DFT results

YSc2Te2Br5 (P-1, no. 2) was studied in r2SCAN+D4, where its mass that the first step gives off as Br equals 4.8 %.